Calculated properties

crystal	symmetry	functional	result
CaLa3VO8	Cmcm	HSE06	computed band gap 3.95 eV
Ag3Au4Ga2	C2/m, no. 12	r2SCAN	nearest neighbours (Au–Ga) 2.56 Å; nearest neighbours (Ag–Ag) 2.81 Å
PuAsOSe2	Pccm	r2SCAN	net moment 0.94 μB per atom
MgZn2Se3	Cc, no. 9	r2SCAN + spin-orbit coupling	r2SCAN gap with the coupling 2.19 eV